Calculated properties

Zr5Si3N (space group No. 193), Ge at the Si position, 1 in every 12 substituted by PET-MAD-S 1.6 (machine-learned potential) → ΔE_sub 0.01 eV